CaFePN(100) (space group P4/nmm), 7.3 Å film
functional: vdW-DF-cx
N(E) within ~0.2 eV of E_F: 0.594 states/eV per atom
spin polarization ratio near the Fermi energy: -36.73 %
largest on-site spin moment: 1.190 μ_B

ZrCd(110) (space group P4/nmm), 4.3 Å film
functional: v2-sregTM
N(E) within ~0.2 eV of E_F: 1.132 states/eV per atom

Cu6InSn (space group P-6m2), (11-20) surface, 10.9 Å film
functional: HISS
N(E) within ~0.2 eV of E_F: 0.261 states/eV per atom

SrAu2Ge2 (space group P4/nmm), (110) surface, 6.7 Å film
functional: r2SCAN+SOC
N(E) within ~0.2 eV of E_F: 0.537 states/eV per atom

kotulskite (PdTe) (space group P63/mmc), (10-10) surface, 10.8 Å film
functional: rev-vdW-DF2
N(E) within ~0.2 eV of E_F: 0.514 states/eV per atom

PtB, (100) film, about 8 Å thick
functional: DFT (r2SCAN)
N(E) within ~0.2 eV of E_F: 0.438 states/eV per atom

PtCuAl4(100) (space group C2/m), 13.4 Å film
functional: DFT (PBEsol)
N(E) within ~0.2 eV of E_F: 0.394 states/eV per atom

MoRu2, (0001) film, about 13 Å thick, with Co for the outermost Ru
functional: DFT (r2SCAN)
N(E) within ~0.2 eV of E_F: 0.827 states/eV per atom
spin polarization ratio near the Fermi energy: -30.43 %
largest on-site spin moment: 1.786 μ_B